compound  symmetry  case  method  result  experiment
Mg2GeZnO4  Pmm2  -  RS-DDH  calculated minimum direct energy gap 3.892 eV  -
Sr4SbPBr2  I-4m2  P = 1 GPa  r2SCAN+SOC  average volume per atom 33.1 Å³/atom  -
diamond (C)  -  +2.4% [111] uniaxial strain  r2SCAN+D4  static k value 5.8  unstrained C (diamond, Fd-3m): static permittivity = 5.87 (300 K, type I, at 1 kHz)
Na2Li2TiO4  C2/m  using the Na2Li2HfO4 cell parameters  hybrid DFT (HSE06)  calculated minimum direct energy gap 4.262 eV  -
RbIO3  Pmn2_1  -  mBEEF  formation energy -1.20 eV atom⁻¹  -
TiNb2Rh3  P4/mmm  -  SevenNet-l3i5 (machine-learned potential)  Hill-averaged shear modulus G_H 38.50 GPa; Young's modulus (Voigt–Reuss–Hill average) 109.2 GPa; elastic stiffness constant C11 249.1 GPa; elastic stiffness constant C12 192.8 GPa; elastic stiffness constant C13 213.9 GPa; elastic stiffness constant C33 280.6 GPa  -
YPd  Cmcm  -1.2% uniaxial strain along [010]  OFR2  average volume per atom 21.7 Å³/atom  -
InGa2BSb3P  Cm  -  DFT (r2SCAN)  formation energy 0.01 eV atom⁻¹  -